Simulation summary

r2SCAN+rVV10 shifted to the HSE06 gap predicts that CsYGeI₆ (P312) has a refractive index at 589 nm (across c) of 2.21 and a refractive index at 589 nm (along c) of 2.12.
r2SCAN shifted to the HSE06 gap predicts that Li₂MgPdO₄ (P2/m) has a refractive index at 589 nm (at 40° from a) of 2.28, a refractive index at 589 nm (along b) of 2.46 and a refractive index at 589 nm (at 21° from c) of 2.52.
r2SCAN shifted to the HSE06 gap predicts that MgMn2S4 (P2/m) has a refractive index at 589 nm (at 42° from c) of 3.00, a refractive index at 589 nm (along b) of 3.70 and a refractive index at 589 nm (at 44° from a) of 3.96.
r2SCAN+rVV10 shifted to the HSE06 gap predicts that Y2NICl2 (C2/m) has a refractive index at 589 nm (at 8° from c) of 2.07, a refractive index at 589 nm (along b) of 2.08 and a refractive index at 589 nm (nearly perpendicular to the bc plane) of 2.11.
r2SCAN shifted to the HSE06 gap gives bismuth scandate (Pnma) a refractive index at 589 nm (along a) of 2.37, a refractive index at 589 nm (along b) of 2.34 and a refractive index at 589 nm (along c) of 2.30.
r2SCAN+rVV10 shifted to the HSE06 gap predicts that Tl₂TcBr₄Cl₂ (C2/m) has a refractive index at 589 nm (at 51° from a) of 2.43, a refractive index at 589 nm (along b) of 2.50 and a refractive index at 589 nm (at 14° from c) of 2.53.
r2SCAN shifted to the HSE06 gap predicts that CaCd₃(CO₃)₄ (R32) has a refractive index at 589 nm (across c) of 1.77 and a refractive index at 589 nm (along c) of 1.59.
r2SCAN+U shifted to the HSE06 gap gives ZnMnSnO₄ (P4₁22) a refractive index at 589 nm (across c) of 2.03 and a refractive index at 589 nm (along c) of 2.04.
r2SCAN shifted to the HSE06 gap gives ordered Ba₀.₅Ca₀.₅AgP (P3̄m1) a refractive index at 589 nm (across c) of 4.11 and a refractive index at 589 nm (along c) of 3.73.
r2SCAN shifted to the HSE06 gap + SOC predicts that Tl₂SrMgCl₆ (R3̄) has a refractive index at 589 nm (across c) of 1.90 and a refractive index at 589 nm (along c) of 1.88.
r2SCAN shifted to the HSE06 gap predicts that β-barium metaphosphate has a refractive index at 589 nm (along a) of 1.62, a refractive index at 589 nm (along b) of 1.64 and a refractive index at 589 nm (along c) of 1.66. In experiments on BaP2O6 (amorphous), the refractive index is 1.5899 (at 546.06 nm, melt-quenched glass).
r2SCAN shifted to the HSE06 gap predicts that AgH2As3O9 (P-1) has a refractive index at 589 nm (at 51° from c) of 1.80, a refractive index at 589 nm (at 31° from b) of 1.82 and a refractive index at 589 nm (at 37° from a) of 1.85.